First-principles data

Q: What does SCAN give for orthorhombic TaGeSi in Fdd2, #43 (uniaxially strained by +1% along [100])?
A: The density of states within about 0.2 eV of the Fermi level is 0.277 states/eV per atom.

Task: estimate the DFT (PBE) result for rhombohedral Li₄AgInSi₂ in R-3m, #166 (at the lattice parameters of Li₄AgInGe₂).
Answer: density of states within about 0.2 eV of the Fermi level 0.328 states/eV per atom